| Compound | Case | Functional | Remark | Segregation energy from the same sort of site in bulk CoSi2 (negative if bound) (most stable site) [eV] |
|---|---|---|---|---|
| W_Si substitutional defect at the Σ5 (310)/[001] symmetric tilt GB in fluorite CoSi2 | 1.12 solute atoms per nm² | r2SCAN | not checked against measurements; a lower structure may exist | -0.65 |